When a Zn atom (neighbours O at 1.96, 1.98 and 2.06 Å; H at 1.67 Å; nearest metal In at 2.92 Å; 1.67 Å from the defect) at interstitial H (charge -1; as H on metal; nearest metals Zn at 1.7 Å, In at 1.8 Å, Ga at 2.8 Å, In at 3.2 Å and Zn at 3.2 Å) in amorphous In-Ga-Zn oxide (In:Ga:Zn = 1:3:2) is calculated with r2SCAN ΔSCF (remark: not checked against measurements; a learned potential made the glass; the structure isn't a minimum in HSE06; usually not the lowest form at this charge; without the cell's charged background, about 0.2 eV higher per unit of positive charge), the Zn 2p binding energy relative to the average for zinc in the defect-free film is 0.19 eV.
When the nearest metal to an H on metal at interstitial H (charge -1) in a-In–Ga–Zn–O with cation ratio In:Ga:Zn = 2:1:2 is calculated with LAK ΔSCF on r2SCAN geometries (remark: not checked against measurements; a learned potential made the glass; without the cell's charged background, about 0.2 eV higher per unit of positive charge; some sites include a lasting rearrangement of the glass; most sites probably have a lower form), the Zn 2p XPS binding-energy shift from the element's average in the defect-free film (mean over 9 Zn-occupied sites) is -0.21 eV, the Zn 2p XPS binding-energy shift from the element's average in the defect-free film (lowest of 9 sites occupied by Zn) is -0.81 eV and the E_b(Zn 2p, highest of 9 Zn sites) − E_b(Zn 2p, defect-free film mean) is 0.34 eV.
We ran LAK ΔSCF on r2SCAN geometries on a Zn atom (neighbours O at 1.91, 1.94, 2.01 and 2.06 Å; nearest metal Zn at 2.66 Å) in a-InZnO (In:Zn = 1:3) (quenched, defect-free, sample ID 3) (remark: not checked against measurements; a learned potential made the glass) and found that its Zn 2p binding energy relative to the average for zinc in the defect-free film is -0.45 eV.
When a Zn atom (neighbours O at 1.98, 2.02, 2.03, 2.10 and 2.25 Å; nearest metal Zn at 2.92 Å) in a-In–Ga–Zn–O with cation ratio In:Ga:Zn = 5:1:6 (quenched, defect-free, sample ID 1) is calculated with HSE06 ΔSCF on r2SCAN geometries (remark: not checked against measurements; a learned potential made the glass), the Zn 2p binding energy relative to the average for zinc in the defect-free film is -0.23 eV.
We ran r2SCAN ΔSCF on HSE06 geometries on a Zn atom (bonded to 4 O at 1.88 to 2.16 Å; 6.1 Å into the amorphous InGaZnO4 from the interface) in a stack of amorphous HfO2 film on amorphous InGaZnO4 (remark: atoms' shifts narrowly missed their lab check; one small model of the interface) and found that its Zn 2p binding energy shift relative to the average inside the amorphous InGaZnO4 is 0.35 eV.
We ran HSE06 ΔSCF on r2SCAN geometries on interstitial O in wurtzite ZnO in P63mc (charge 0, atom: Zn with 4 O at 1.93 to 1.97 Å, 1.9 Å from the defect) (remark: such values missed their lab check, which had only other elements) and found that its Zn 2p XPS chemical shift relative to the defect-free host is 0.04 eV.
When a Zn atom (neighbours O at 1.89, 1.96, 2.03 and 2.20 Å; nearest metal Zn at 2.76 Å) in a-In–Ga–Zn–O with cation ratio In:Ga:Zn = 2:1:1 (quenched, defect-free, sample ID 4) is calculated with LAK ΔSCF on r2SCAN geometries (remark: not checked against measurements; a learned potential made the glass), the Zn 2p binding energy relative to the average for zinc in the defect-free film is 0.11 eV.
When a Zn atom (neighbours O at 1.85, 1.91, 1.96 and 2.16 Å; nearest metal Zn at 2.75 Å; 2.4 Å from the defect) at an O vacancy (charge +2; the missing O was bonded to 1 In, 1 Ga and 1 Zn; nearest metals In at 2.1 Å, Ga at 2.3 Å, Zn at 2.4 Å, In at 3.0 Å and In at 3.4 Å) in amorphous InGaZnO4 is calculated with r2SCAN ΔSCF (remark: not checked against measurements; a learned potential made the glass; without the cell's charged background, about 0.2 eV higher per unit of positive charge), the Zn 2p binding energy relative to the average for zinc in the defect-free film is 0.09 eV.
We ran LAK ΔSCF on r2SCAN geometries on a Zn atom (with a share of the trapped electrons; neighbours O at 1.97, 2.00 and 2.01 Å; nearest metal In at 2.53 Å; 2.34 Å from the defect) at an O vacancy holding one H (charge -1; as H on metal; the missing O was bonded to 1 In, 1 Ga and 2 Zn; nearest metals Zn at 2.1 Å, In at 2.3 Å, Zn at 2.3 Å, Ga at 2.5 Å and Ga at 3.4 Å) in a-In–Ga–Zn–O with cation ratio In:Ga:Zn = 1:1:2 (remark: not checked against measurements; a learned potential made the glass; metals trap two of the electrons, and in HSE06 such forms are almost never as stable as charge +1; includes a lasting rearrangement of the glass; without the cell's charged background, about 0.2 eV higher per unit of positive charge) and found that its Zn 2p binding energy relative to the average for zinc in the defect-free film is 0.06 eV.
We ran HSE06 ΔSCF on r2SCAN geometries on a Zn atom (neighbours O at 1.90, 1.95, 1.97 and 2.10 Å; nearest metal Zn at 2.75 Å) in a-In–Ga–Zn–O with cation ratio In:Ga:Zn = 1:3:6 (quenched, defect-free, sample ID 2) (remark: not checked against measurements; a learned potential made the glass) and found that its Zn 2p binding energy relative to the average for zinc in the defect-free film is 0.01 eV.
When the metal atom (of those within 4 Å) whose 1s level changes most at an O vacancy (charge +2) in a-InZnO (In:Zn = 1:5) is calculated with HSE06 ΔSCF on r2SCAN geometries (remark: not checked against measurements; a learned potential made the glass; without the cell's charged background, about 0.2 eV higher per unit of positive charge; some sites include a lasting rearrangement of the glass), the Zn 2p XPS binding-energy shift from the element's average in the defect-free film (mean over 7 Zn-occupied sites) is 0.58 eV, the Zn 2p XPS binding-energy shift from the element's average in the defect-free film (lowest of 7 sites occupied by Zn) is -0.07 eV and the E_b(Zn 2p, highest of 7 Zn sites) − E_b(Zn 2p, defect-free film mean) is 1.02 eV.
We ran HSE06 ΔSCF on r2SCAN geometries on a Zn atom (with a share of the trapped electrons; neighbours O at 1.99, 1.99 and 2.01 Å; nearest metal Zn at 2.64 Å; 1.71 Å from the defect) at an O vacancy (charge 0; the missing O was bonded to 4 Zn; nearest metals Zn at 1.7 Å, Zn at 1.8 Å, Zn at 2.0 Å, Zn at 2.1 Å and Zn at 2.8 Å) in a-In–Ga–Zn–O with cation ratio In:Ga:Zn = 1:1:4 (remark: not checked against measurements; a learned potential made the glass) and found that its Zn 2p binding energy relative to the average for zinc in the defect-free film is -0.11 eV.
We ran r2SCAN ΔSCF on the Zn_i defect in diamond cubic Si in Fd-3m (charge 0, atom: Zn with 10 Si at 2.45 to 2.77 Å, part of the defect) (remark: such values missed their lab check, which had only other elements; one k-point can split like atoms by about 0.3 eV) and found that its Zn 2p BE shift referenced to the zinc-on-silicon defect with charge -2 is 1.73 eV, its initial-state contribution to the Zn 2p core-level shift relative to substitutional Zn on the Si site in charge state -2 is 1.58 eV and its core-hole screening contribution to the Zn 2p binding-energy shift with respect to substitutional Zn_Si with charge -2 is 0.15 eV.
We ran r2SCAN ΔSCF on the metal atom (of those within 4 Å) whose 1s level changes most at an O vacancy (charge +2) in a-GaZnO (Ga:Zn = 1:2) (remark: not checked against measurements; a learned potential made the glass; without the cell's charged background, about 0.2 eV higher per unit of positive charge; some sites include a lasting rearrangement of the glass) and found that its Zn 2p XPS binding-energy shift from the element's average in the defect-free film (mean over 6 Zn-occupied sites) is 0.59 eV, its Zn 2p XPS binding-energy shift from the element's average in the defect-free film (lowest of 6 sites occupied by Zn) is 0.17 eV and its E_b(Zn 2p, highest of 6 Zn sites) − E_b(Zn 2p, defect-free film mean) is 1.09 eV.
We ran HSE06 ΔSCF on a Zn atom (bonded to 4 O at 1.94 to 2.05 Å; 5.9 Å into the amorphous InGaZn4O7 from the interface) in a stack of amorphous HfO2 film on amorphous InGaZn4O7 (remark: atoms' shifts narrowly missed their lab check; one small model of the interface) and found that its Zn 2p binding energy shift relative to the average inside the amorphous InGaZn4O7 is -0.01 eV.
When a Zn atom (with a share of the trapped electrons; neighbours O at 1.92, 2.01 and 2.09 Å; nearest metal In at 2.65 Å; 4.87 Å from the defect) at interstitial H (charge -1; as a hydroxyl; nearest metals In at 2.6 Å, In at 2.8 Å, Zn at 2.8 Å, In at 2.9 Å and Zn at 3.0 Å) in a-In–Ga–Zn–O with cation ratio In:Ga:Zn = 4:2:3 is calculated with HSE06 ΔSCF on r2SCAN geometries (remark: not checked against measurements; a learned potential made the glass; it may ionize in a larger cell; metals trap two of the electrons, and in HSE06 such forms are almost never as stable as charge +1; without the cell's charged background, about 0.2 eV higher per unit of positive charge), the Zn 2p binding energy relative to the average for zinc in the defect-free film is -0.25 eV.
When a Zn atom (neighbours O at 1.86, 1.95, 1.98 and 2.19 Å; nearest metal Zn at 2.85 Å) in amorphous In-Ga-Zn oxide (In:Ga:Zn = 3:1:2) (defect-free, quenched sample 7) is calculated with r2SCAN ΔSCF (remark: not checked against measurements; a learned potential made the glass), the Zn 2p binding energy relative to the average for zinc in the defect-free film is -0.12 eV.
We ran LAK ΔSCF on r2SCAN geometries on a Zn atom (neighbours O at 1.91, 1.96, 1.97 and 2.04 Å; nearest metal In at 2.91 Å; 3.96 Å from the defect) at interstitial H (charge +1; as a hydroxyl; nearest metals In at 2.3 Å, Zn at 2.5 Å, In at 2.6 Å, In at 2.6 Å and In at 2.9 Å) in a-InZnO (In:Zn = 1:1) (remark: not checked against measurements; a learned potential made the glass; without the cell's charged background, about 0.2 eV higher per unit of positive charge) and found that its Zn 2p binding energy relative to the average for zinc in the defect-free film is 0.07 eV.
We ran r2SCAN ΔSCF on a Zn atom (neighbours O at 1.87, 1.93, 1.99 and 2.00 Å; nearest metal Zn at 2.92 Å; 2.75 Å from the defect) at interstitial H (charge +1; as a hydroxyl; nearest metals Zn at 2.2 Å, In at 2.5 Å, In at 2.5 Å, Zn at 2.7 Å and In at 2.8 Å) in a-InZnO (In:Zn = 5:1) (remark: not checked against measurements; a learned potential made the glass; without the cell's charged background, about 0.2 eV higher per unit of positive charge) and found that its Zn 2p binding energy relative to the average for zinc in the defect-free film is -0.33 eV.
We ran LAK ΔSCF on r2SCAN geometries on a Zn atom (neighbours O at 1.90, 1.93, 1.93 and 2.01 Å; nearest metal In at 2.96 Å) in a-In–Ga–Zn–O with cation ratio In:Ga:Zn = 10:1:1 (quenched, defect-free, sample ID 1) (remark: not checked against measurements; a learned potential made the glass) and found that its Zn 2p binding energy relative to the average for zinc in the defect-free film is -0.25 eV.
When a Zn atom (neighbours O at 1.87, 1.91, 2.08 and 2.10 Å; nearest metal Ga at 2.68 Å; 2.24 Å from the defect) at interstitial H (charge +1; as a hydroxyl; nearest metals Zn at 2.2 Å, Zn at 2.4 Å, Zn at 2.5 Å, Ga at 2.7 Å and Zn at 2.9 Å) in amorphous Ga-Zn oxide (Ga:Zn = 2:1) is calculated with HSE06 ΔSCF on r2SCAN geometries (remark: not checked against measurements; a learned potential made the glass; without the cell's charged background, about 0.2 eV higher per unit of positive charge), the Zn 2p binding energy relative to the average for zinc in the defect-free film is 0.56 eV.
We ran HSE06 ΔSCF on r2SCAN geometries on a Zn atom (neighbours O at 1.94, 1.96 and 2.24 Å; H at 1.59 Å; nearest metal Ga at 2.91 Å; 1.59 Å from the defect) at interstitial H (charge -1; as H on metal; nearest metals Zn at 1.6 Å, Ga at 1.8 Å, In at 3.1 Å, Ga at 3.2 Å and Ga at 3.2 Å) in a-In–Ga–Zn–O with cation ratio In:Ga:Zn = 1:2:1 (remark: not checked against measurements; a learned potential made the glass; usually not the lowest form at this charge; without the cell's charged background, about 0.2 eV higher per unit of positive charge) and found that its Zn 2p binding energy relative to the average for zinc in the defect-free film is 0.04 eV.
When a Zn atom (neighbours O at 1.92, 1.95, 1.95 and 2.18 Å; nearest metal Zn at 2.84 Å; 3.42 Å from the defect) at an O vacancy (charge +2; the missing O was bonded to 4 Zn; nearest metals Zn at 2.3 Å, Zn at 2.7 Å, Zn at 2.8 Å, Zn at 3.4 Å and Zn at 3.7 Å) in a-GaZnO (Ga:Zn = 1:5) is calculated with HSE06 ΔSCF on r2SCAN geometries (remark: not checked against measurements; a learned potential made the glass; without the cell's charged background, about 0.2 eV higher per unit of positive charge), the Zn 2p binding energy relative to the average for zinc in the defect-free film is -0.19 eV.
We ran HSE06 ΔSCF on a Zn atom (bonded to 5 O at 2.03 to 2.30 Å; 7.1 Å into the amorphous InGaZnO4 from the interface) in a stack of amorphous Al2O3 film on amorphous InGaZnO4 (remark: atoms' shifts narrowly missed their lab check; one small model of the interface) and found that its Zn 2p binding energy shift relative to the average inside the amorphous InGaZnO4 is 0.34 eV.
We ran LAK ΔSCF on r2SCAN geometries on the nearest metal to an H on metal at an O vacancy holding one H (charge -1; with two electrons trapped on metals) in a-In–Ga–Zn–O with cation ratio In:Ga:Zn = 2:1:3 (remark: not checked against measurements; a learned potential made the glass; without the cell's charged background, about 0.2 eV higher per unit of positive charge; some sites may ionize in a larger cell; some sites include a lasting rearrangement of the glass; most sites are probably less stable than at charge +1) and found that its Zn 2p XPS binding-energy shift from the element's average in the defect-free film (mean over 5 Zn-occupied sites) is 0.34 eV, its Zn 2p XPS binding-energy shift from the element's average in the defect-free film (lowest of 5 sites occupied by Zn) is -0.10 eV and its E_b(Zn 2p, highest of 5 Zn sites) − E_b(Zn 2p, defect-free film mean) is 0.61 eV.
When a metal with a share of the trapped electrons at interstitial H (charge -1; with two electrons trapped on metals) in a-In–Ga–Zn–O with cation ratio In:Ga:Zn = 5:1:3 is calculated with HSE06 ΔSCF on r2SCAN geometries (remark: not checked against measurements; a learned potential made the glass; without the cell's charged background, about 0.2 eV higher per unit of positive charge; most sites may ionize in a larger cell; most sites include a lasting rearrangement of the glass; most sites are probably less stable than at charge +1), the Zn 2p XPS binding-energy shift from the element's average in the defect-free film (mean over 5 Zn-occupied sites) is -0.08 eV, the Zn 2p XPS binding-energy shift from the element's average in the defect-free film (lowest of 5 sites occupied by Zn) is -0.19 eV and the E_b(Zn 2p, highest of 5 Zn sites) − E_b(Zn 2p, defect-free film mean) is 0.06 eV.
When a Zn atom (neighbours O at 1.94, 2.02, 2.02 and 2.03 Å; nearest metal In at 3.08 Å) in a-In–Ga–Zn–O with cation ratio In:Ga:Zn = 3:2:1 (quenched, defect-free, sample ID 1) is calculated with r2SCAN ΔSCF (remark: not checked against measurements; a learned potential made the glass), the Zn 2p binding energy relative to the average for zinc in the defect-free film is 0.05 eV.